Computed values

Task: estimate the SevenNet-l3i5 (machine-learned potential) result for HfTi3Ni4Ga2Bi2 (C2).
Answer: atomic volume 17.8 A^3/atom

Q: What does DFT-r2SCAN give for triclinic Ba6Ni2SiO7 (P1) (two solute atoms far from each other)?
A: The total spin magnetic moment of the cell is 6 μB, the maximum site-projected spin moment is 1.399 μB and the defect pairing energy (negative when pairing is favourable) is -3.568 eV.

Q: What does DFT-HSE06 give for rhombohedral Rh3Ga2S2 (R-3m)?
A: The atomic volume is 15.8 A^3/atom.

Q: What does BEEF-vdW give for rhombohedral Ga4AlN2As3 (R3m)?
A: The calculated band gap is 0.00 eV.

Q: What does r²SCAN+rVV10 give for a (110)-oriented tetragonal MgZrNi2Bi2 surface (I-42d) (film thickness 4.4 Å)?
A: The calculated band gap is 0.38 eV.

Q: What does HSEsol give for the neutral Ta vacancy (14-fold site) in tetragonal Ta8Ir (I4/mmm) (27-atom simulation cell)?
A: The D(E) averaged from about 0.4 eV below to about 0.4 eV above EF is 0.794 states/eV per atom.

Task: estimate the DFT-r2SCAN result for Ti on the Zr site (13-fold site) in hexagonal Zr6FeSb2 (P-62m) (doped with 5.56% titanium).
Answer: length of lattice vector a 7.795 Å, c 3.603 Å, mean distance between the dopant and its 13 nearest neighbours 3.199 Å and change in cell volume per atom -0.858 %

Q: What does DFT-HSE06 give for a (100)-oriented monoclinic CsAsF4 surface (C2) (film thickness 15.2 Å)?
A: The specific surface energy is 0.07 J/m2.

Q: What does DFT-HSE06 give for Zr on the Ta site in D022 TaAl3 (I4/mmm) (sublattice concentration 1/9)?
A: The D(E) averaged from about 0.4 eV below to about 0.4 eV above EF is 0.152 states/eV per atom.

Task: estimate the DFT-HSE06 result for Cr on the In site in WZ InAs (sublattice concentration 1/18).
Answer: total spin magnetic moment of the cell 3 μB and maximum site-projected spin moment 3.401 μB

Task: estimate the mBEEF result for S on the P site (site 3 of 4) in monoclinic In5Ga2P4As3 (Cm) (sublattice concentration 1/12) (remark: doubtful: it includes the strain energy of another functional's geometry).
Answer: ΔE_sub 0.20 eV

Task: estimate the OFR2 result for the neutral Au vacancy in rhombohedral La2Rh3Au (R-3m) (24-atom simulation cell).
Answer: D(E) averaged from about 0.4 eV below to about 0.4 eV above EF 0.716 states/eV per atom

Q: What does DFT-r2SCAN give for monoclinic Pb2HgSnTe3Se (Pm)?
A: The ΔEf is -0.36 eV/atom.

Task: estimate the optPBE-vdW result for tetragonal TiVN2 (P4/mmm).
Answer: atomic volume 9.2 A^3/atom

Task: estimate the PBEsol+SOC result for a (110)-oriented monoclinic Tl2ReCl2Br4 surface (C2/m) (film thickness 11.5 Å) (remark: not the ground state).
Answer: maximum site-projected spin moment 2.153 μB and maximum absolute local orbital moment 0.042 μB

Task: estimate the MACE-MPA-0 (machine-learned potential) result for monoclinic Sc3Au2Al2Zn2 (Cm).
Answer: bulk modulus B0 83 GPa